3C-GaP, H-O pair (H$_\text{i}$–O$_\text{P}$), charge +1, spin 1/2, about Cs symmetry, nucleus: P with 4 Ga at 2.34 to 2.36 Å, 2.34 Å from the atom with the most spin
functional: hybrid DFT (HSE06)
remark: this charge is never the stable one; the isotropic part lacks core polarization
isotropic ³¹P hyperfine coupling a: 44.5 MHz
axial ³¹P hyperfine coupling b (A∥ = a + 2b): 12.6 MHz